Simulation summary

orthorhombic intermetallic VCu$_{5}$Al$_{2}$ (space group No. 47) was studied in r2SCAN+rVV10, where its density of states within about 0.4 eV of the Fermi energy equals 0.287 states/eV per atom and its highest spin moment of any atom equals 1.974 μB. Within r2SCAN+D3(BJ)-ATM, Ta2Ru5As (space group Pbam) is found to have a density of states within about 0.4 eV of the Fermi energy of 0.439 states/eV per atom. Within vdW-DF-cx, a Mn-on-Ru substitution (Mn$_{Ru}$) in tetragonal intermetallic RuCoCu$_{2}$ (space group No. 123) (1 in 9) is found to have a density of states within about 0.4 eV of the Fermi energy of 1.162 states/eV per atom, a spin polarization P close to the Fermi level of -31.85 %, a net μ$_{spin}$ per cell of 20.52 μB and a highest spin moment of any atom of 3.048 μB. Within PBEsol, Ni substituting for Ga in Mn2CoGa (space group F-43m) (1 in 8) (remark: doubtful) is found to have a density of states within about 0.4 eV of the Fermi energy of 0.678 states/eV per atom, a spin polarization P close to the Fermi level of 45.67 %, a net μ$_{spin}$ per cell of 13.59 μB and a highest spin moment of any atom of 2.804 μB. Within PBEsol, a neutral vacancy on the Nb sublattice (V$_{Nb}$) (site 1 of 2) in monoclinic intermetallic Nb$_{2}$Mo$_{4}$IrAl (space group No. 6) (32-atom cell) is found to have a density of states within about 0.4 eV of the Fermi energy of 0.921 states/eV per atom. Sn substituting for Si in Fe5Si (space group P-3m1) (1 in 6) was studied in r2SCAN, where its density of states within about 0.4 eV of the Fermi energy equals 0.633 states/eV per atom, its spin polarization P close to the Fermi level equals -34.99 %, its net μ$_{spin}$ per cell equals 70.28 μB and its highest spin moment of any atom equals 2.581 μB. An Au-on-Co substitution (Au$_{Co}$) (next to 4 Co, 4 Pd and 4 Pt) in tetragonal intermetallic Co$_{5}$Pt$_{3}$Pd$_{2}$ (space group No. 123) (20% Au) was studied in HSE06, where its density of states within about 0.4 eV of the Fermi energy equals 0.382 states/eV per atom, its spin polarization P close to the Fermi level equals -41.82 %, its net μ$_{spin}$ per cell equals 10.4 μB and its highest spin moment of any atom equals 2.464 μB. tetragonal IrRhGe$_{4}$ (iridium rhodium germanide) (space group No. 141) was studied in PBEsol, where its density of states within about 0.4 eV of the Fermi energy equals 0.418 states/eV per atom.